Calculations on AlCuPt$_{2}$ (P4/mmm, No. 123) (+3.6% strain along the [001] axis, no transverse cell relaxation) with MACE-MPA-0 (machine-learned potential) yield a lowest optical phonon at the zone centre (negative if imaginary) of 86.43 cm⁻¹. With PET-OMat-S (machine-learned potential), we obtain for GaBP$_{2}$ (P$\bar{4}$m2, No. 115) a lowest optical phonon at the zone centre (negative if imaginary) of 171.4 cm⁻¹. Calculations on ordered Ge$_{0.25}$Si$_{0.75}$ (P2/m, No. 10) (-1% uniaxial deformation along [100]) with PET-OMAD-S (machine-learned potential) yield a lowest optical phonon at the zone centre (negative if imaginary) of 65.70 cm⁻¹. Calculations on MgCdZn2Te4 (Pm) with PET-OMAD-S+D3(BJ) (machine-learned potential) yield a lowest optical phonon at the zone centre (negative if imaginary) of 28.01 cm⁻¹.